Q: What does r2SCAN give for Na2ZnSi2O6 (Fdd2)?
A: The density is 3.12 g/cm³, the energy above competing phases is -3 meV/atom and the cohesive energy is 5.27 eV/atom.
Measurements on it find a density of 3.1 g/cm³ (zinc chkalovite).

Task: estimate the r2SCAN result for CsSr2ReO6 (Pc).
Answer: volume 16 Å³/atom